Simulation summary

Q: What does HSE06 give for LiAlSiGeO6 in P2 ((010) biaxial strain, ε = +1%)?
A: The d_max from Li to its first coordination shell is 2.027 angstrom and the ε⊥ (normal to the (010) plane) is -1.441 %.